Calculated properties

| Crystal | System | Functional | Remark | Stable charge q for E_V ≤ E_F ≤ E_C of Ge [e] |
|---|---|---|---|---|
| a Ge dangling bond (backed by three Ge) with added F near the interface of Al2O3 on Ge(001) | 0.3 Å into the Ge from interface 1, the upper (001) face of Ge against Al2O3 | r2SCAN meta-GGA | one site in one model; shallow levels aren't counted; a lower structure may be missing; the passivant also bonds to other atoms; includes a wider rearrangement of the stack | 0.00 |